With SevenNet-l3i5 (machine-learned potential), we obtain for GdY2Fe9 (R3m) a Voigt–Reuss–Hill shear modulus of 29.65 GPa, a Young's modulus (Voigt–Reuss–Hill average) of 80.95 GPa, a highest Γ-point phonon frequency of the simulation cell of 286.4 cm^-1, a polycrystalline Poisson's ratio ν (Hill average) of 0.365, a longitudinal wave velocity of the polycrystalline aggregate of 4.306 km s⁻¹ and an isotropic aggregate VS of 1.986 km s⁻¹. Calculations on TiRuNiAl (No. 99) with PET-OMat-S (machine-learned potential) yield a Voigt–Reuss–Hill shear modulus of 87.89 GPa, a Young's modulus (Voigt–Reuss–Hill average) of 226.3 GPa, a stiffness matrix element C11 of 289.2 GPa, a stiffness matrix element C12 of 126.8 GPa, a stiffness matrix element C13 of 114.3 GPa and a stiffness matrix element C33 of 308.9 GPa. Calculations on Ca3SSe2 (No. 187) with PET-OMat-S (machine-learned potential) yield a Voigt–Reuss–Hill shear modulus of 30.21 GPa, a Young's modulus (Voigt–Reuss–Hill average) of 75.21 GPa, a stiffness matrix element C11 of 88.50 GPa, a stiffness matrix element C12 of 30.06 GPa, a stiffness matrix element C13 of 23.58 GPa and a stiffness matrix element C33 of 111.5 GPa. With PET-OMat-S (machine-learned potential), we obtain for GaAlS3 (R3c) a Voigt–Reuss–Hill shear modulus of 37.67 GPa, a Young's modulus (Voigt–Reuss–Hill average) of 99.09 GPa, a stiffness matrix element C11 of 154.0 GPa, a stiffness matrix element C12 of 69.48 GPa, a stiffness matrix element C13 of 50.97 GPa and a stiffness matrix element C33 of 154.1 GPa.